With DFT-r2SCAN, we obtain for Y<sub>2</sub>PdSn<sub>6</sub> (Cmmm) a mean Bader charge (Y) of 1.56 e, a mean Bader charge (Pd) of -0.85 e and a mean Bader charge (Sn) of -0.38 e.

Calculations on Pd<sub>7</sub>PtCu<sub>4</sub> (P-1) with DFT-r2SCAN yield a states at Fermi level with spin-orbit coupling of 1.05 per eV per atom.